DFT results

[PBEsol on HSE06 geometries] InGaZnO4 (P2/m), Sn on In's site next to a vacancy of In, Ga and Zn ordered in rows, charge -1, spin 1/2, on the In site with 6 O at a mean 2.19 Å and the In site with 6 O at a mean 2.19 Å, about C1 symmetry: summed spin population Σρ(Ga) = 0.00 electrons, summed spin population Σρ(In) = -0.01 electrons, summed spin population Σρ(O) = 0.95 electrons, summed spin population Σρ(Sn) = 0.00 electrons, summed spin population Σρ(Zn) = 0.06 electrons
[ωB97M-V/SMD//B3LYP-D4] the aqueous cleavage of the Ge-Si bond of GeH2(SiH3)-SiH3 (a cluster model of SiGe) by HF, 3 further explicit waters, etchant at 1 mol/L, direct path with no adduct (remark: this method missed its lab check): free energy of the pre-reaction complex with respect to the isolated reactants at 25 °C = 29.8 kJ/mol, Gibbs energy of the transition state relative to the separated reactants (Ge-F forms, Ge-O forms, Ge-Si breaks and H transfer, 25 °C) = 173.9 kJ/mol, free energy of the product complex with respect to the isolated reactants at 25 °C = 15.2 kJ/mol
[harmonic transition-state theory on rev-vdW-DF2] the reaction SiCl2N(CH3)2* → N(CH3)2* + SiCl2* on Si-terminated IrSi(011) (axes b < a < c) (remark: this method missed its lab check on barriers): log10 of the forward rate constant in s⁻¹ at 200 °C = 8.4, log10 of the forward rate constant in s⁻¹ at 300 °C = 9.3, log10 of the forward rate constant in s⁻¹ at 400 °C = 9.9, log10 of the reverse reaction rate per site in s⁻¹ at unit coverages and 300 °C = 8.8
[RPBE//r2SCAN+rVV10] otherwise clean (10-10)-oriented GaN surface, reaction CH3* + H* → CH4(g) (recombinative desorption) at two bonded surface atoms (Ga-CH3 and N-H), 1.32 nm² simulation cell (remark: not checked against measurements): E_rxn to fully separated products = 1.11 eV, energy of reaction to the adsorbed products (desorption not included) = 1.22 eV, desorption energy of the gaseous product = -0.11 eV
[ωB97X-D3(BJ)] homogeneous gas-phase protolytic reaction between SnCl4 and HI producing SnCl3I and HCl: ΔS of reaction at 1 bar and 298 K = 8.2 J/(mol K), change in zero-point energy on reaction = 2.0 kJ/mol
[LAK on r2SCAN geometries] amorphous Ga-Zn mixed oxide with a molar Ga-to-Zn ratio of 1:2, Ga atom (neighbours O at 1.86, 1.93, 1.98 and 1.99 Å; nearest metal Ga at 2.83 Å; 1.75 Å from the defect) with the most spin in its sphere at an O vacancy (charge +1; the missing O was bonded to 1 Ga and 2 Zn; nearest metals Ga at 1.8 Å, Zn at 2.1 Å, Zn at 2.3 Å, Zn at 3.2 Å and Ga at 3.4 Å) (remark: not checked against measurements; a learned potential made the glass; it may ionize in a larger cell; the isotropic part lacks core polarization; this form is never the stable one in HSE06): ⁶⁹Ga Fermi-contact hyperfine constant = 1560 MHz, smallest-magnitude principal value of the ⁶⁹Ga hyperfine tensor = 1518 MHz, principal value of A(⁶⁹Ga) with the second-largest magnitude = 1522 MHz, principal value of A(⁶⁹Ga) with the largest magnitude = 1639 MHz
[RPBE//rev-vdW-DF2] formation of Co(CO)* and CH2CHCH2* from Co(CH2CHCH2)(CO)* on the Co/Si-terminated (100) facet of CoSi already carrying 12.8 Si adatoms per nm², periodic surface cell of 1.17 square nanometres (remark: the surface itself rearranges; the layer rearranges into a higher form than its reference, and a lower one may exist): energy barrier for the surface reaction from the adsorbed initial state = 1.02 eV, reverse reaction barrier with respect to separately adsorbed products = 1.46 eV, TS energy shift, covered minus clean surface, gas-referenced = 0.15 eV
[r2SCAN+rVV10//rev-vdW-DF2] the reaction SiBr* + H* → HBr* + Si* on Si-terminated C54-TiSi2(111) (remark: not checked against measurements; the surface itself rearranges): reaction energy with each species adsorbed separately = 1.15 eV
[r2SCAN+rVV10] rock salt-type Al0.67Sc0.33N:Ga (8.33% of cations), unstressed, disorder represented by a single Al28Sc16Ga4N48 quasirandom cell (remark: this method missed its lab check): relative energy with respect to the wurtzite phase = 140.2 meV per formula unit
[r2SCAN-D4//ωB97X-D3(BJ)] electron-impact cracking of BH3(NH3) gas to BH3⁺ + NH3 + 2e⁻ (remark: not checked against measurements): thermodynamic threshold (T = 0 K) = 12.94 eV
[r2SCAN+rVV10//rev-vdW-DF2] the reaction Mo((CH3)3CN)2Cl2(g) + 3 H2(g) → Mo(s) + 2 CH3CN(g) + 4 CH4(g) + 2 HCl(g) (remark: this method missed its lab check, putting depositions too far uphill): ΔE_elec of reaction = 1.45 eV, reaction free energy at 200 °C with each gas at 1 bar = -1.68 eV, reaction free energy at 300 °C with each gas at 1 bar = -2.31 eV, reaction free energy at 400 °C with each gas at 1 bar = -2.93 eV
[LAK on r2SCAN geometries] amorphous In-Ga-Zn oxide (In:Ga:Zn = 2:1:2), Zn atom (bonded to 4 O; 2.90 Å from the defect) at interstitial H (charge -1; as a hydroxyl; nearest metals Zn at 2.4 Å, In at 2.5 Å, Zn at 2.7 Å, Zn at 2.7 Å and In at 2.9 Å) (remark: such values missed their lab check; a learned potential made the glass; metals trap two of the electrons, and in HSE06 such forms are almost never as stable as charge +1; includes a lasting rearrangement of the glass): ⁶⁷Zn quadrupolar coupling constant C_Q = -9.8 MHz
[ωB97M(2)//PBE0-D3(BJ)] gas-phase reaction Zr(NMe2)3(StBu) → Zr(NMe2)3(SH) + Me2C=CH2 (remark: not checked against measurements): ΔH(298 K) of reaction = 67.5 kJ/mol
[rev-vdW-DF2] a 5-atom Al cluster on bare monoclinic HfO2(-111), lowest form found, unreacted with the surface (remark: the same calculation in r2SCAN+rVV10 missed its lab check): energy per atom relative to the bulk metal = 0.71 eV, average binding energy per atom of the supported cluster, free-atom reference (positive = bound) = 2.64 eV, ΔE of fission into supported clusters of size 3 and 2 = 1.41 eV
[r2SCAN with HSE06 band edges] α-quartz germania, molybdenum interstitial, under the most favourable growth conditions for the dopant, Δμ_Mo = -1.06 eV relative to the elemental phase (remark: a lower state may be missing; an unsure finite-size correction; not checked against measurements): formation energy in the +6 charge state with the Fermi level at the valence band maximum = -8.81 eV, formation energy in the +5 charge state with the Fermi level at the valence band maximum = -8.15 eV, formation energy in the +4 charge state with the Fermi level at the valence band maximum = -6.97 eV, formation energy in the +3 charge state with the Fermi level at the valence band maximum = -5.43 eV, formation energy in the +2 charge state with the Fermi level at the valence band maximum = -2.48 eV, defect formation energy at mid-gap = 2.79 eV
[ωB97M-V//r2SCAN+rVV10] HCl adsorbed on fluorinated β-Ga2O3(010), with 2.9 terminal F and 8.7 bridging F per nm², coverage 0.73 per nm², intact (remark: not checked against measurements; partly dissociated, with a bond stretched by over 18%; the surface is metastable, as it has a lower form): adsorption energy (negative if bound) = -0.87 eV